{"compound": "orthorhombic Ge1 Nb1 Si3 W1", "space_group": "Amm2", "method": "PBEsol", "atomic volume [Å³ per atom]": 14.3}
{"compound": "ScOH", "space_group": "Fddd", "system": "on the lattice of InOH", "method": "PBE", "bulk modulus K [GPa]": 76}
{"compound": "GeSc2Se4", "system": "sheet, +1.5% biaxial strain in its plane", "method": "r2SCAN", "calculated band gap Eg [eV]": 0.20}
{"compound": "monoclinic As3 In8 P5", "space_group": "Pm", "method": "PBE+D3(BJ)", "atomic volume [Å³ per atom]": 27.1}